With r²SCAN, we obtain for tetragonal TiRh (+1.5% uniaxial strain along [001]) a lattice constant a of 2.934 Å, a lattice constant c of 3.444 Å, a density of 8.446 g/cm³, a mean distance to the nearest neighbour of 2.696 Å, a shortest distance from Rh to its first shell of neighbours of 2.696 Å and a longest distance from Rh to its first shell of neighbours of 2.934 Å. Experimentally, unstrained TiRh (phase not stated) has a density of 8.31 g/cm³. Experimentally, unstrained TiRh (tetragonally distorted CsCl type, P4/mmm) has a = 2.95, c = 3.36 Å.
Calculations on Ba2HfZrF12 (space group C222) (+1.5% biaxial strain in the (100) plane, other dimensions held) with r²SCAN (remark: doubtful) yield a hole mass (harmonic mean over directions) of 1.891 m_e.
Calculations on potassium pentafluoromanganate(III) (K2MnF5) (space group P4/mmm) with PET-OMat-S (machine-learned potential) (remark: not the ground state) yield a shear modulus (Hill average) of 7.67 GPa, a Young's modulus (Hill average) of 20.60 GPa, an elastic constant C11 of 37.59 GPa, an elastic constant C12 of 4.63 GPa, an elastic constant C13 of 11.03 GPa and an elastic constant C33 of 84.02 GPa.
Calculations on cesium manganese bromide (CsMnBr3) (space group P63/mmc) (+2% biaxial strain in the (0001) plane) with PBEsol+U (remark: not the ground state) yield a net moment of 1.00 μB/atom.